The reaction O-H* + GeCl4 → O-GeCl3* + HCl on dried amorphous SiO₂ surface exposing strained Si sites (free OH density 1.4 nm⁻²) (1.45 nm² surface unit cell) was studied in ωB97M-V//r²SCAN+rVV10 with a CCSD(T) cluster correction (remark: not checked against measurements; one patch of a glass that a learned potential made; the slab has a lower form), where its reaction energy with the products still adsorbed, referenced to the separated reactants equals -0.47 eV, its reaction energy including product desorption, relative to the separated reactants equals -0.21 eV and its by-product desorption energy equals 0.27 eV.

Within RPBE//rev-vdW-DF2, CHC* → CH* + C* on N/Ti-terminated TiN(100) (remark: not checked against measurements) is found to have a reaction energy with each species adsorbed separately of 2.11 eV.

the reaction SiH2I2* → SiHI2* + H* on Ru/Si-terminated CsCl-type RuSi(110) was studied in optB88-vdW//rev-vdW-DF2 (remark: not checked against measurements), where its reaction energy with each species adsorbed separately equals -0.54 eV.

The etch step *Re + *Br → ReBr(g) (the Re is an adatom, and takes Br from the terrace) on Re(0001) with its terrace covered by 1.0 Br per nm² (surface unit cell of 1.05 nm²) was studied in RPBE//r²SCAN+rVV10 (remark: not checked against measurements; the open-shell product is less sure), where its energy change of reaction through to fully separated products equals 5.59 eV, its E_des of the gaseous product equals 5.40 eV and its desorption energy of the gas-phase product from its most stable adsorbed configuration found equals 6.04 eV.

Within optB88-vdW//r²SCAN+rVV10, the reaction SiMe2(NMe2)2 → SiMe2(NMe2)* + NMe2* (with further changes of bonds; SiMe2(NMe2)2 = bis(dimethylamino)dimethylsilane) on Cu2O(100) with 5.6 bridging OH per nm² (a model of copper's native oxide) (1.43 nm² cell) (remark: not checked against measurements; other bonds change too) is found to have a reaction energy with the products still adsorbed, referenced to the separated reactants of -1.69 eV.

Within rev-vdW-DF2//r²SCAN+rVV10, the reaction [C6H6N]* + MoCl5 → Cl* + [C6H6N]MoCl4 at a full inhibitor layer of aniline (bound by aniline + OH* → C6H6N* + H2O; 2.7 per nm²), less one molecule per cell, on amorphous TiO₂ surface bearing 4.1 OH groups per nm² (1.46 nm² surface unit cell) (remark: not checked against measurements; in the adsorbed product the ligand only bridges to the surface; one patch of a glass that a learned potential made) is found to have a reaction energy with the products still adsorbed, referenced to the separated reactants of -1.57 eV.

The reaction MoO2Br2 → MoOBr2* + O* on clean (001) surface of C54-type TiSi₂ (1.57 nm² surface unit cell) was studied in rev-vdW-DF2//r²SCAN+rVV10 (remark: not checked against measurements; other bonds change too; the slab has a lower form), where its reaction energy with the products still adsorbed, referenced to the separated reactants equals -5.28 eV.

Within rev-vdW-DF2, CH₂CO* dissociation to CHCO* + H* at the (111) surface of rhodium (remark: not checked against measurements) is found to have a reaction energy with each species adsorbed separately of -0.17 eV.

Within rev-vdW-DF2, (CH₃)₂NNH₂* → N(CH₃)₂* + NH₂* on Ir(111) precovered with 9.7 F atoms/nm² (1.03 nm² surface supercell) (remark: not checked against measurements) is found to have a reaction energy with each species adsorbed separately of -0.42 eV.

The reaction AlMe3 → AlMe2* + Me* (AlMe3 = trimethylaluminium) at a full inhibitor layer of aniline (bound by aniline → C6H6N* + ½ H2; 1.9 per nm²) on pristine Ru(0001) (1.57 nm² surface unit cell) was studied in r²SCAN+rVV10 (remark: not checked against measurements), where its reaction energy with the products still adsorbed, referenced to the separated reactants equals -1.68 eV.

Within HSE06-D3(BJ)//r²SCAN+rVV10, the reaction [C2F3O2]* + Mo(CO)6 → [C2F3O2]Mo(CO)5* + CO at a full inhibitor layer of CF3COOH (bound by CF3COOH + OH* → C2O2F3* + H2O; 3.6 per nm²) on amorphous Al₂O₃ surface bearing 7.2 OH groups per nm² (1.11 nm² surface unit cell) (remark: not checked against measurements; one patch of a glass that a learned potential made; the separated products may be too high; the slab has a lower form) is found to have a reaction energy including product desorption, relative to the separated reactants of 0.85 eV.

The reaction OH* + aniline → NHPh* + H2O on (0001) facet of wurtzite-type ZnO bearing 5.6 bridging hydroxyl (OH) groups per square nanometer (1.08 nm² surface unit cell) was studied in optB88-vdW//r²SCAN+rVV10 (remark: not checked against measurements; the polar slab has an unscreened field), where its reaction energy with the products still adsorbed, referenced to the separated reactants equals -1.18 eV, its reaction energy including product desorption, relative to the separated reactants equals -0.21 eV and its by-product desorption energy equals 0.96 eV.

the reaction MoHCp(CO)2* → MoHCp(CO)* + CO* on Mo(110) was studied in RPBE//rev-vdW-DF2 (remark: this method puts whole depositions too far uphill), where its reaction energy with each species adsorbed separately equals 0.06 eV.

Within r²SCAN+rVV10, the reaction Sc-O + H2O → Sc-OH + H-O of one molecule with one Sc-O bond in glassy Sc₂O₃ (for cleavage of one 2.02 Å bond selected for a low transition-state energy, where the attacked Sc has 6 O neighbors and the departing O has 3 Sc neighbors, with angles of 98° and 123° to the bond at that O) (remark: this method missed its lab check on reaction energies; a learned potential made the glass; other bonds change too; the search is unsure in glasses with a metal; the attacked bond doesn't fully break) is found to have a product-state energy with the free molecule plus empty glass as the zero of energy (negative = more stable) of -0.77 eV.

the fragmentation of adsorbed Co(CO)(NO) into Co(CO) and NO adspecies on Si-terminated CoSi₂(111) was studied in RPBE//rev-vdW-DF2 (remark: this method puts whole depositions too far uphill), where its reaction energy with each species adsorbed separately equals -0.22 eV.

The reaction Mo(NtBu)2(NMe2)2 → Mo(NtBu)(NMe2)2* + NtBu* (Mo(NtBu)2(NMe2)2 = bis(tert-butylimido)bis(dimethylamido)molybdenum) on pristine Cu(111) (1.48 nm² surface unit cell) was studied in rev-vdW-DF2//r²SCAN+rVV10 (remark: not checked against measurements), where its reaction energy with the products still adsorbed, referenced to the separated reactants equals -1.36 eV.

The etch step (*Ge)(*Si)(*SiF)SiF + F2(g) → (*Ge)(*Si)SiF2 + *SiF2 (F2 breaking the Si-Si dimer bond; Ge in place of one of the site's Si neighbours) on Si(100)-(2×1) passivated with one F per dimer atom (two per dimer) (surface unit cell of 1.18 nm²) was studied in r²SCAN+rVV10 (remark: not checked against measurements), where its reaction energy from the separated reactants to the product equals -8.56 eV.

the reaction TiCp2* → Ti(cyclo[CCHCHCHCH])(Cp)* + H* on Al-terminated Al3Ti(110) was studied in optB88-vdW//rev-vdW-DF2 (remark: this method puts whole depositions too far uphill; a bond is so stretched that an adsorbate may be little more than its pieces), where its reaction energy with each species adsorbed separately equals -0.33 eV.

the reaction SiH₄* + Br* → SiH₃* + HBr* on the W(110) surface was studied in rev-vdW-DF2 (remark: not checked against measurements), where its reaction energy with each species adsorbed separately equals 2.14 eV.

the splitting of adsorbed SiBr₃ into adsorbed SiBr₂ and one bromine adatom on the silicon-terminated (101̄1) plane of hexagonal MoSi₂ was studied in optB88-vdW//rev-vdW-DF2 (remark: not checked against measurements; the surface itself rearranges), where its reaction energy with each species adsorbed separately equals -0.90 eV.

Within ωB97M-V//r²SCAN+rVV10, the reaction [C2H3O2]* + Hf(NEtMe)4 → NEtMe* + [C2H3O2]Hf(NEtMe)3 (Hf(NEtMe)4 = tetrakis(ethylmethylamido)hafnium) at a full inhibitor layer of acetic acid (bound by AcOH + NH2* → C2H3O2* + NH3; 4.3 per nm²), less one molecule per cell, on a-Si₃N₄ with an areal density of 4.3 per nm² for NH₂ and 4.3 per nm² for NH (1.16 nm² surface unit cell) (remark: not checked against measurements; its edge-sharing tetrahedra may be unusually reactive; one patch of a glass that a learned potential made; the slab has a lower form) is found to have a reaction energy with the products still adsorbed, referenced to the separated reactants of -1.81 eV and a reaction energy including product desorption, relative to the separated reactants of -0.77 eV.

The reaction [C4H9S]* + MoO2Cl2 → Cl* + [C4H9S]MoO2Cl at a full inhibitor layer of butanethiol (bound by BuSH + OH* → C4H9S* + H2O; 5.2 per nm²) on amorphous InGaZnO₄ surface bearing 6.9 OH groups per nm² (1.16 nm² surface unit cell) was studied in HSE06-D3(BJ)//r²SCAN+rVV10 (remark: not checked against measurements; one patch of a glass that a learned potential made; the slab has a lower form), where its reaction energy with the products still adsorbed, referenced to the separated reactants equals -0.81 eV and its reaction energy including product desorption, relative to the separated reactants equals 0.17 eV.

SiICH₂CHCH₂* -> SiCH₂CHCH₂* + I* on δ-Ni₂Si(100) with Ni termination, in the b < a < c setting was studied in optB88-vdW//rev-vdW-DF2 (remark: not checked against measurements), where its reaction energy with each species adsorbed separately equals -0.52 eV.

the reaction AlH(Cp)* → AlH* + (Cp)* on Al/Rh-terminated RhAl(110) was studied in r²SCAN+rVV10//rev-vdW-DF2 (remark: this method puts whole depositions too far uphill), where its reaction energy with each species adsorbed separately equals 0.17 eV.